the gas-phase oxidative addition Mo(EtCp)2 + SiH4 → MoH(EtCp)2(SiH3) / transition-state theory with Eckart tunneling on PW6B95-D3(BJ)//ωB97X-D3(BJ) (remark: the same calculation in ωB97M-V missed its lab check on rates; spin-contaminated; needs a change of spin, so may be far slower; another path, which needs no crossing of spins, may set the rate; may be far slower at low pressure) / log10 of the rate constant in cm³ molecule⁻¹ s⁻¹ (100 °C, singlet path, high-pressure limit) -17.9 / log10 of the rate constant in cm³ molecule⁻¹ s⁻¹ (200 °C, singlet path, high-pressure limit) -16.9 / log10 of the rate constant in cm³ molecule⁻¹ s⁻¹ (300 °C, singlet path, high-pressure limit) -16.3 / log10 of the rate constant in cm³ molecule⁻¹ s⁻¹ (400 °C, singlet path, high-pressure limit) -15.8
interstitial H in amorphous In-Al-Zn-O with an In:Al:Zn atomic ratio of 3:1:2, 154-atom sample no. 2, Fermi level at the conduction band minimum, against ½H2 / hybrid DFT (HSE06) (remark: a learned potential made the glass; not checked against measurements) / formation energy at the most stable site (charge +1) -1.25 eV / formation energy at the most stable site (charge -1, counting only the hydride at -1) 0.62 eV
Ir(CH2CHCHCH2)Cp adsorbed on Ir(100) / detailed balance with unit sticking on optB88-vdW//rev-vdW-DF2 (remark: the same calculation in rev-vdW-DF2 missed its lab check on binding energies) / log10 of the desorption rate constant in s⁻¹ (200 °C) 2.1 / log10 of the desorption rate constant in s⁻¹ (300 °C) 4.7 / log10 of the desorption rate constant in s⁻¹ (400 °C) 6.5
sapphire (Al₂O₃), Y_Al–V_O center, net spin 0 μB at charge 0 and 1 μB at charge -1 / DD-r²SCAN (remark: such values missed their lab check) / vertical emission energy if radiative (electron capture at charge 0) 0.81 eV / vertical photoionization energy (electron release from charge -1) 3.47 eV / vertical emission energy if radiative (hole capture at charge -1) 6.68 eV / vertical photoionization energy (hole release from charge 0) 9.34 eV
bare Nb(110), ordered monolayer of the thiol C10H5F17S (R-SH → RS* + ½ H2, R = 1H,1H,2H,2H-perfluorodecyl), 3.26 molecules per nm², 1 per cell / rev-vdW-DF2 (remark: this kind of calculation missed its lab check) / monolayer thickness (from the uncoated surface's top atom to the molecules', not counting H) 13.7 Å
aqueous oxidation of the Si-Si bond of Si(OSiH3)(SiH3)2-SiH3 (a cluster model of silicon under its native oxide) by HO2⁻, 3 further explicit waters, etchant at 1 mol/L, multistep oxidation / ωB97M-V/SMD//B3LYP-D4 (remark: this method missed its lab check) / gas-phase electronic part of the Gibbs energy barrier at 25 °C 21.6 kJ/mol / continuum solvation part of the Gibbs energy barrier at 25 °C -0.3 kJ/mol / zero-point part of the Gibbs energy barrier at 25 °C -3.3 kJ/mol / thermal enthalpy part of the Gibbs energy barrier at 25 °C -1.5 kJ/mol / entropic (-TΔS) part of the Gibbs energy barrier at 25 °C 4.3 kJ/mol
Si₂Cl₆ on Si-terminated Mo₃Si(110) with 3.0 preadsorbed CO per nm², 1.35 nm² cell / rev-vdW-DF2 / net Bader charge on the adsorbate -0.04 e / work function change on adsorption -0.45 eV / highest harmonic wavenumber of the adsorbate 588 cm-1
Al1 Ti1 (P4/mmm, no. 123), L10 structure, in tension along [100], other stresses relaxed / DFT (r2SCAN) (remark: not checked against measurements; run without spin, though a magnetic state lies lower at the highest stress; in r2SCAN an instability sets in before the peak; the crystal gives way abruptly) / engineering tensile strain at the peak stress 17.5 %
amorphous In-Zn oxide (In:Zn = 2:1), O atom (bonded to 4 In; 3.16 Å from the defect) at an O vacancy holding two H (charge 0; as two H on metals; the missing O was bonded to 4 In; nearest metals In at 1.9 Å, In at 2.1 Å, In at 2.4 Å, In at 2.6 Å and In at 3.4 Å) / DFT (r2SCAN) (remark: such values missed their lab check; a learned potential made the glass) / quadrupole coupling C_Q of ¹⁷O 1.45 MHz / field-gradient asymmetry η 0.53
gas-phase proton-transfer reaction Sn(CH₃)₄ + HI → Sn(CH₃)₃I + CH₄ / ωB97X-D3(BJ) / Sn-I distance (new bond in the first product) 2.66 Å / Sn-I Mayer bond order (new bond in the first product) 0.96 / Hirshfeld charge on the Sn in the first product 0.48 e / H-C distance (new bond in the second product) 1.10 Å / H-C Mayer bond order (new bond in the second product) 1.00
Mg1 O1, Sc_Mg center, net spin 0 μB at charge +1 and 1 μB at charge 0 / DFT (r2SCAN) (remark: from an extrapolated curve; such values missed their lab check) / relaxation energy (charge 0, from the geometry of charge +1) 1.10 eV / Huang Rhys factor (charge 0, from the geometry of charge +1) 15
amorphous phase of MgSiO₃, reaction Mg-O + H2 → Mg-H + H-O of one molecule with one Mg-O bond, at one 2.01 Å bond picked for a low transition state, with the attacked Mg bonded to 4 O, and the leaving O to 1 Si and 3 Mg at angles of 88°, 91° and 122° to the bond, in the product / r²SCAN+rVV10 (remark: a learned potential made the glass; other bonds change too) / distance from the attacked Mg to the leaving O 3.46 Å / distance from the attacked Mg to the molecule's attacking H 1.82 Å / distance from the molecule's attacking H to the transferred H 3.29 Å / distance from the leaving O to the transferred H 0.98 Å
ordered Hf₀.₅Zr₀.₅O₂ (Pc, no. 7), F_O–Ga_Hf center, polar orthorhombic phase, Hf and Zr in alternate (001) planes, charge -1, spin 1/2, on the O site with 2 Hf and 1 Zr at a mean 2.11 Å, about C1 symmetry, nucleus: Zr with 7 O at 2.01 to 2.30 Å, 3.45 Å from the atom with the most spin / hybrid DFT (HSE06) (remark: this charge is never the stable one; the sign means little, as η is near 1) / quadrupole coupling eQVzz/h of ⁹¹Zr 25.6 MHz / field-gradient asymmetry η 0.92
α-cristobalite SiO2(101) with 4.9 single silanols per nm², C atom (in C6H15HfN2; bonded to 3 H and N; one of 2 alike) of the adsorbed product of the step O-Hf(NEtMe)3* → O-Hf(NEtMe)(NMeCHMe)* + HNEtMe (earlier: Hf(NEtMe)4 binds at O-H and loses NEtMe as HNEtMe), coverage 0.61 per nm² / r²SCAN ΔSCF on r²SCAN+rVV10 geometries (remark: not checked against measurements; the product may have lower forms) / core-level C 1s binding-energy shift (relative to C bonded to 3 H and N in gaseous Hf(NEtMe)4, a mean over 4 such atoms) -0.28 eV / initial-state part of the C 1s shift (relative to C bonded to 3 H and N in gaseous Hf(NEtMe)4, a mean over 4 such atoms) 0.07 eV / final-state (screening) part of the C 1s shift (relative to C bonded to 3 H and N in gaseous Hf(NEtMe)4, a mean over 4 such atoms) -0.35 eV
interstitially incorporated Sn in amorphous ZrO₂, charge +4, mean over cells / r²SCAN+rVV10 on r²SCAN geometries (remark: not checked against measurements; a learned potential made the glass; a saddle is unconfirmed; a lower path may be missing) / barrier to migrate 10 Å from its lowest site 4.63 eV
a-In-Ga-O (cation ratio In:Ga = 1:2), O atom (bonded to 1 In and 2 Ga; 3.72 Å from the defect) at interstitial H (charge +1; as a hydroxyl; nearest metals Ga at 2.3 Å, In at 2.6 Å, In at 2.6 Å, Ga at 2.7 Å and Ga at 2.7 Å) / DFT (r2SCAN) (remark: not checked against measurements; a learned potential made the glass; without the cell's charged background, about 0.2 eV higher per unit of positive charge; with the core hole its sign may differ) / initial-state O 1s binding-energy shift (relative to its element's mean in the defect-free film) 0.20 eV / initial-state O 1s binding-energy shift (relative to the same atom without the defect) 0.31 eV
NiCp(NO) adsorbed on Ni/Si-terminated NiSi(111) precovered with 1.9 (Cp) per nm², 1.54 nm² cell / RPBE//rev-vdW-DF2 (remark: the same calculation in rev-vdW-DF2 missed its lab check on clean surfaces) / adsorption energy (negative if bound) -1.01 eV
Ta4N3 (I4/mmm), F trapped at a vacancy of N, the lowest of the inequivalent N sites, F next to 5 Ta and 4 N / r²SCAN+rVV10 on rescaled r²SCAN geometries (remark: not checked against measurements; includes the vacancy's move to another kind of site) / binding energy of interstitial F to the vacancy (positive if they attract, without zero-point energy) 1.10 eV / binding energy of interstitial F to the vacancy (positive if they attract, with zero-point energy from r2SCAN) 1.10 eV
second transition state in the aqueous oxidation of the Si-H bond of Si(OSiH3)(SiH3)2-H (a cluster model of silicon's native oxide) by ClO⁻, 3 further explicit waters, etchant at 1 mol/L, multistep oxidation; at this point: H-O forms, Si-H breaks and O-Cl breaks / ωB97M-V/SMD//B3LYP-D4 / Si-H Wiberg bond order (bond to the leaving group) 0.59 / intrinsic atomic orbital charge on the central Si 0.81 e / intrinsic atomic orbital charge on the leaving H -0.20 e
the reaction MoO2Br2* + Si* → MoO2Br* + SiBr* on Si-terminated Mo5Si3(110) / RPBE//rev-vdW-DF2 (remark: this method puts whole depositions too far uphill) / reaction energy (each species adsorbed separately) -0.74 eV
HCOOH* → HCOO* + H* step on ruthenium(0001) carrying 1.9 preadsorbed 1,3-cyclohexadiene (chd) molecules per nm², 1.59 nm² cell, chd: 1,3-cyclohexadiene / harmonic transition-state theory on r²SCAN+rVV10//rev-vdW-DF2 (remark: the same calculation in rev-vdW-DF2 missed its lab check on clean surfaces' barriers; any barrier to entering the layer is left out) / log10 of the reaction probability per collision from the gas (300 °C, if the layer doesn't block it) 0.0
hafnon (HfSiO₄), N_O–N_O center, charge +1, spin 1/2, about C1 symmetry, nucleus: Si with 3 O at 1.62 Å and 1 N at 1.76 Å, 2.56 Å from the atom with the most spin / DD-PBE0 on HSE06 geometries (remark: a lower, rearranged state exists) / net spin on the atom (in its Voronoi cell) 0.026 electrons
N1 Ta1 (P6̄2m, no. 189), Ru_N center / optB86b-vdW on r²SCAN geometries (remark: not checked against measurements; may not be converged with the cell's size) / solution energy (against bulk Ru and N2) 7.83 eV
clean (101̄0) surface of wurtzite ZnO, surface Zn atom (bonded to 3 O, and to F of the adsorbate; 1.0 Å below the adsorbate-free surface's top heavy atom; one of 3 alike) beside reacted MoF6 (split into F5MoO (with O from the slab, on Zn) and F (on Zn)), coverage 0.75 per nm² / r²SCAN on r²SCAN+rVV10 geometries (remark: other products may be lower) / Bader charge of Zn (ground state) 1.30 e / Bader charge of Zn (with the core hole, counting its charge) 1.90 e / range of the initial-state Zn 2p3/2 shifts over the like atoms (highest less lowest) 0.43 eV
Ga1 N1, Mn_Ga–Beᵢ center, charge +2, spin 2, about Cs symmetry, nucleus: Ga with 4 N at 1.94 to 1.98 Å, 3.15 Å from the atom with the most spin, mean of 2 alike / hybrid DFT (HSE06) / quadrupole coupling eQVzz/h of ⁶⁹Ga 8.58 MHz / field-gradient asymmetry η 0.56 / net spin on the atom (in its Voronoi cell) 0.002 electrons / net s spin on the atom (in its PAW sphere) 0.002 electrons
bare Si(100), with buckled dimers (p(2×2)), one impact of a neutral 25 eV Cl atom, incident along the normal, aimed at a point 0.1 Å from the highest Si atom, on a line that passes 0.10 Å from Si at the top and 1.82 Å from Si 1.4 Å below the top, slab at 0 K, at the moment of the greatest force on the projectile / r²SCAN molecular dynamics (remark: the slab is thin for this impact; one trajectory, not a mean) / depth of the projectile (below the host's highest atom, negative above it) -1.26 Å
CH3CH2CH2CH3 adsorbed on Al-terminated Ni2Al3(10-11) / optB88-vdW//rev-vdW-DF2 (remark: the same calculation in rev-vdW-DF2 missed its lab check) / adsorption energy (negative if bound) -0.47 eV / formation energy (against CH4(g) and H2(g)) 1.49 eV
wurtzite AlN (P63mc), Li on Al's site next to Si on Al's site, charge 0, spin 1/2, about C1 symmetry, nucleus: N with 4 Al at 1.89 to 1.91 Å, 2.89 Å from the atom with the most spin / hybrid DFT (HSE06) / net p spin on the atom (in its PAW sphere) 0.031 electrons
Cd1 Te1, Br_Te center, charge +1, atom: Te with 4 Cd at 2.80 to 2.86 Å, 4.6 Å from the defect / PBEsol ΔSCF on r²SCAN geometries (remark: such values missed their lab check, which had only other elements) / core-level Te 3d binding-energy shift (relative to the perfect crystal) 0.29 eV
SiH₃CH₃* → SiH₂CH₃* + H* on δ-Ni₂Si(100) (b < a < c), Ni-terminated, 5.7 Cl nm⁻² precoverage, 1.05 nm² cell / harmonic transition-state theory on rev-vdW-DF2 (remark: this method missed its lab check on clean surfaces' barriers; the saddle is mainly another motion than the bond's breaking) / log10 of the forward rate constant in s⁻¹ (200 °C) 9.7 / log10 of the forward rate constant in s⁻¹ (300 °C) 10.3 / log10 of the forward rate constant in s⁻¹ (400 °C) 10.8 / log10 of the reaction probability per collision from the gas (300 °C, if the layer doesn't block it) 0.0
amorphous oxide with a metal composition of In:Ga:Zn = 1:2:1, O atom (bonded to 2 Ga and 1 Zn; 3.90 Å from the defect) at an O vacancy (charge +2; the missing O was bonded to 2 In, 1 Ga and 1 Zn; nearest metals Ga at 2.1 Å, In at 2.3 Å, Zn at 2.6 Å, In at 3.1 Å and Zn at 3.3 Å) / DFT (r2SCAN) (remark: not checked against measurements; a learned potential made the glass; without the cell's charged background, about 0.2 eV higher per unit of positive charge; with the core hole its sign may differ) / initial-state O 1s binding-energy shift (relative to its element's mean in the defect-free film) 0.40 eV / initial-state O 1s binding-energy shift (relative to the same atom without the defect) 0.55 eV
outward diffusion of F at the Si-terminated tetragonal WSi2(112) surface, the most weakly bound atom of an adsorbed layer of 4.8 F atoms/nm² (4 per cell), with the others left on the surface, from its most stable site up to 2.15 Å deep to that on the surface / BEEF-vdW + harmonic transition-state theory on rescaled rev-vdW-DF2 geometries and vibrations (remark: not checked against measurements; a host atom moved far off its site; the saddle leads to a state with another adatom moved) / log10 of the rate constant in s⁻¹ (200 °C) 3.2 / log10 of the rate constant in s⁻¹ (300 °C) 4.9 / log10 of the rate constant in s⁻¹ (400 °C) 6.1